Calculated properties

Compound; Symmetry; System; Method; Remark; Defect density threshold for 10% suppression of κ_ph at T = 300 K [per cm³]; Defect density threshold for 50% suppression of κ_ph at T = 300 K [per cm³]
4H-carborundum; P63mc, No. 186; fluorine replacing carbon (F_C), 4H structure, off-center F_C(h) with charge -1, phonon scattering by carriers excluded, direction-averaged; PBEsol (partly with r²SCAN force constants) + T-matrix and Boltzmann transport; "the same calculation in r2SCAN missed its lab check on dopants that give free carriers; the defect's scattering is probably a little low; from a small supercell, whose images affect the defect strongly"; 1.7e+18; 3.4e+19